Co₂SnPb₃ in Fmm2; r2SCAN meta-GGA; average distance between Pb and its 15 nearest neighbours 3.253 Å
Mo₂Sn₃Pb in Fmm2; r2SCAN meta-GGA; average distance between Pb and its 15 nearest neighbours 3.318 Å